Calculated properties

amorphous Y2O3, reaction Y-O + NH3 → Y-NH2 + H-O of one molecule with one Y-O bond, at one 2.21 Å bond picked as typical, with the attacked Y bonded to 6 O, and the leaving O to 4 Y at angles of 94°, 106° and 132° to the bond; r²SCAN on r²SCAN+rVV10 geometries (remark: not checked against measurements; a learned potential made the glass; other bonds change too; the search is unsure in glasses with a metal; includes a lasting rearrangement of the glass); relative energy ΔE of the reactant complex (free gas + empty glass = 0): 1.15 eV
amorphous CaMgSi2O6 network, reaction Mg-O + NH3 → Mg-NH2 + H-O of one molecule with one Mg-O bond, at one 2.19 Å bond picked as typical, with the attacked Mg bonded to 6 O, and the leaving O to 1 Si, 2 Mg and 1 Ca at angles of 93°, 113° and 138° to the bond; rev-vdW-DF2 on r²SCAN+rVV10 geometries (remark: not checked against measurements; a learned potential made the glass; other bonds change too; the search is unsure in glasses with a metal); relative energy ΔE of the reactant complex (free gas + empty glass = 0): -0.04 eV
amorphous HfSiO4 network, reaction Si-O + CH3OH → Si-OCH3 + H-O of one molecule with one Si-O bond, attack on Si in one SiO4 unit, breaking a representative 1.63 Å bond to the O that bridges 1 Si and 1 Hf at 137°; PBE0-D3(BJ) on r²SCAN+rVV10 geometries (remark: not checked against measurements; a learned potential made the glass; other bonds change too; the search is unsure in glasses with a metal); relative energy ΔE of the reactant complex (free gas + empty glass = 0): 0.18 eV
non-crystalline SiOCN with 11 atom % H (represented by Si40O40N18C10H14), reaction Si-C + HCl → Si-Cl + H-C of one molecule with one Si-C bond, at a typical Si–C linkage of 1.88 Å, target Si bonded to 2 O and 2 C, leaving C to 2 H and 2 Si, with Si–C–X angles of 106°, 107° and 120°; r²SCAN+rVV10 (remark: not checked against measurements; the glass is a bond-switching model); relative energy ΔE of the reactant complex (free gas + empty glass = 0): -0.47 eV
non-crystalline SiO2 of normal mass density from a bond-switching simulation, reaction Si-O + H2 → Si-H + H-O of one molecule with one Si-O bond, attack on the Si of an SiO4 unit at one 1.62 Å bond chosen for a low saddle point, leaving O shared by 2 Si with a bridging angle of 122°; rev-vdW-DF2 on r²SCAN+rVV10 geometries (remark: not checked against measurements; the glass is a bond-switching model); relative energy ΔE of the reactant complex (free gas + empty glass = 0): -0.09 eV
amorphous Si4O5N2 network, reaction Si-N + HBr → Si-Br + H-N of one molecule with one Si-N bond, one representative 1.73 Å bond, attacked Si coordinated by 2 O and 2 N, leaving N by 3 Si at 123° and 125° to that bond; r²SCAN+rVV10 (remark: not checked against measurements; a learned potential made the glass); relative energy ΔE of the reactant complex (free gas + empty glass = 0): 0.86 eV
BSG (Si30B8O72, B:Si = 4:15), reaction Si-O + NH3 → Si-NH2 + H-O of one molecule with one Si-O bond, cleavage of one 1.62 Å bond chosen for a low-lying transition state, between an attacked Si bonded to 4 O and a leaving O bonded to 1 B and 1 Si with a bond angle of 126°; r²SCAN on r²SCAN+rVV10 geometries (remark: not checked against measurements; the glass is a bond-switching model); relative energy ΔE of the reactant complex (free gas + empty glass = 0): -0.03 eV
organosilicate glass (SiCOH) with one methyl group to three Si (modelled as Si30C10O55H30), reaction Si-O + H2S → Si-SH + H-O of one molecule with one Si-O bond, at one 1.62 Å bond picked as typical, with the attacked Si bonded to 4 O, and the leaving O to 2 Si at an angle of 137° to the bond; r²SCAN on r²SCAN+rVV10 geometries (remark: not checked against measurements; the glass is a bond-switching model); relative energy ΔE of the reactant complex (free gas + empty glass = 0): 0.20 eV
amorphous LaAlO3 network, reaction Al-O + NH3 → Al-NH2 + H-O of one molecule with one Al-O bond, scission of one typical 1.76 Å bond, first shell of attacked Al: 4 O, of departing O: 2 Al + 1 La, O-centered angles involving this bond 120° and 134°; r²SCAN+rVV10 (remark: not checked against measurements; a learned potential made the glass; other bonds change too; the search is unsure in glasses with a metal); relative energy ΔE of the reactant complex (free gas + empty glass = 0): 1.72 eV
amorphous GeSe2 network, reaction Se-Se + HBr → Se-Br + H-Se of one molecule with one Se-Se bond, at one 2.34 Å bond picked for a low transition state and for a low product, with the attacked Se bonded to 1 Se and 1 Ge, and the leaving Se to 1 Se and 1 Ge at an angle of 101° to the bond; PBE0-D3(BJ) on r²SCAN+rVV10 geometries (remark: not checked against measurements; a learned potential made the glass; counted from a lower form of the glass); relative energy ΔE of the reactant complex (free gas + empty glass = 0): -0.53 eV
SiOₓ (amorphous, x = 1.75, cell formula Si40O70), reaction Si-Si + HCl → Si-Cl + H-Si of one molecule with one Si-Si bond, one 2.3-Å bond chosen because its product lies low, the Si under attack bonded to 3 O and 1 Si, the departing Si to 3 O and 1 Si at 110°, 110° and 111° to that bond; PBE0-D3(BJ) on r²SCAN+rVV10 geometries (remark: not checked against measurements; the glass is a bond-switching model); relative energy ΔE of the reactant complex (free gas + empty glass = 0): -0.43 eV
amorphous La2Si2O7 network, reaction Si-O + H2 → Si-H + H-O of one molecule with one Si-O bond, scission of one typical 1.61 Å bond, first shell of attacked Si: 4 O, of departing O: 1 Si + 2 La, O-centered angles involving this bond 95° and 139°; r²SCAN+rVV10 (remark: not checked against measurements; a learned potential made the glass; the search is unsure in glasses with a metal); relative energy ΔE of the reactant complex (free gas + empty glass = 0): 0.30 eV
amorphous As2Se3 network, reaction As-Se + NH3 → As-NH2 + H-Se of one molecule with one As-Se bond, one representative site, d(As–Se) = 2.5 Å, ∠As–Se–As = 88°, attacked As bound to 3 Se, leaving Se to 2 As; r²SCAN on r²SCAN+rVV10 geometries (remark: not checked against measurements; a learned potential made the glass); relative energy ΔE of the reactant complex (free gas + empty glass = 0): 0.27 eV
Si-rich a-SiN:H with 13 at.% H (Si52N56H16 model), reaction Si-N + HCl → Si-Cl + H-N of one molecule with one Si-N bond, at one 1.73 Å bond picked as typical, with the attacked Si bonded to 1 H, 2 N and 1 Si, and the leaving N to 3 Si at angles of 108° and 127° to the bond; r²SCAN+rVV10 (remark: not checked against measurements; the glass is a bond-switching model); relative energy ΔE of the reactant complex (free gas + empty glass = 0): -0.46 eV
amorphous HfAl2O5 network, reaction Al-O + H2 → Al-H + H-O of one molecule with one Al-O bond, scission of one typical 1.79 Å bond, first shell of attacked Al: 4 O, of departing O: 1 Al + 2 Hf, O-centered angles involving this bond 120° and 128°; PBE0-D3(BJ) on r²SCAN+rVV10 geometries (remark: not checked against measurements; a learned potential made the glass; the search is unsure in glasses with a metal); relative energy ΔE of the reactant complex (free gas + empty glass = 0): 0.17 eV
amorphous Si2N2O network, reaction Si-N + CH3OH → Si-OCH3 + H-N of one molecule with one Si-N bond, attack at the Si of one SiN4 unit, 1.72 Å bond taken as typical, leaving N shared by 3 Si at 118° and 128° to this bond; rev-vdW-DF2 on r²SCAN+rVV10 geometries (remark: not checked against measurements; a learned potential made the glass); relative energy ΔE of the reactant complex (free gas + empty glass = 0): 2.73 eV
porous organosilica glass (SiCOH) with Me/Si = 2/3 (simulation cell: Si27C18O45H54), reaction Si-O + CH3OH → Si-OCH3 + H-O of one molecule with one Si-O bond, single site chosen for a low-energy transition state: bond length 1.64 Å, Si under attack with 3 O and 1 C neighbors, departing O with 2 Si neighbors and a bond angle of 128°; r²SCAN on r²SCAN+rVV10 geometries (remark: not checked against measurements; the glass is a bond-switching model); relative energy ΔE of the reactant complex (free gas + empty glass = 0): -0.25 eV
amorphous Hf2Si2O5N2 network, reaction Si-O + HBr → Si-Br + H-O of one molecule with one Si-O bond, for one representative 1.67 Å Si–O bond, attacked Si coordinated by 2 O and 2 N, leaving O by 2 Si, Si–O–Si angle 129°; rev-vdW-DF2 on r²SCAN+rVV10 geometries (remark: not checked against measurements; a learned potential made the glass; other bonds change too; the search is unsure in glasses with a metal); relative energy ΔE of the reactant complex (free gas + empty glass = 0): 1.95 eV
amorphous ZrSiO4 network, reaction Zr-O + NH3 → Zr-NH2 + H-O of one molecule with one Zr-O bond, for one 2.24 Å Zr–O linkage taken as typical, its attacked Zr having 6 bonds to O and its outgoing O having 1 to Si and 2 to Zr, at 106° and 129° to the linkage; r²SCAN on r²SCAN+rVV10 geometries (remark: not checked against measurements; a learned potential made the glass; other bonds change too; the search is unsure in glasses with a metal); relative energy ΔE of the reactant complex (free gas + empty glass = 0): -0.89 eV
amorphous Al3O3N network, reaction Al-O + NH3 → Al-NH2 + H-O of one molecule with one Al-O bond, attack at Al bearing 3 O and 2 N, one 1.98 Å bond chosen as representative, leaving O attached to 3 Al with its other bonds 88° and 123° from it; r²SCAN on r²SCAN+rVV10 geometries (remark: not checked against measurements; a learned potential made the glass; other bonds change too; the search is unsure in glasses with a metal); relative energy ΔE of the reactant complex (free gas + empty glass = 0): 3.18 eV
amorphous GeO2 network, reaction Ge-O + HBr → Ge-Br + H-O of one molecule with one Ge-O bond, one representative site, d(Ge–O) = 1.76 Å, ∠Ge–O–Ge = 116°, attacked Ge bound to 4 O, leaving O to 2 Ge; r²SCAN on r²SCAN+rVV10 geometries (remark: not checked against measurements; a learned potential made the glass); relative energy ΔE of the reactant complex (free gas + empty glass = 0): 0.30 eV
OSG (SiCOH) with one methyl group per Si atom (modeled as Si22C22O33H66), reaction Si-CH3 + HBr → Si-Br + CH4 of one molecule with one Si-CH3 bond, one bond chosen as typical, d = 1.84 Å, attacked Si: O 1.62/1.63/1.63 Å, C 1.84 Å, leaving C: 3 H + 1 Si, at 111/111/111° to the bond; r²SCAN on r²SCAN+rVV10 geometries (remark: not checked against measurements; the glass is a bond-switching model); relative energy ΔE of the reactant complex (free gas + empty glass = 0): 0.18 eV
non-crystalline SiC hydrogenated to 42 at.% H (cell formula Si40C44H60), reaction Si-H + CH3OH → Si-OCH3 + H2 of one molecule with one Si-H bond, at one 1.5 Å bond picked for a low transition state and for a low product, with the attacked Si bonded to 1 H and 3 C, and the leaving H to 1 Si; PBE0-D3(BJ) on r²SCAN+rVV10 geometries (remark: not checked against measurements; the glass is a bond-switching model); relative energy ΔE of the reactant complex (free gas + empty glass = 0): -0.19 eV
amorphous SrTiO3 network, reaction Sr-O + H2 → Sr-H + H-O of one molecule with one Sr-O bond, low-product bond of 2.47 Å, the attacked Sr in 8-fold O coordination, the leaving O linked to 1 Ti and 2 Sr at 102° and 117° to the bond; r²SCAN on r²SCAN+rVV10 geometries (remark: not checked against measurements; a learned potential made the glass; other bonds change too; the search is unsure in glasses with a metal); relative energy ΔE of the reactant complex (free gas + empty glass = 0): 0.41 eV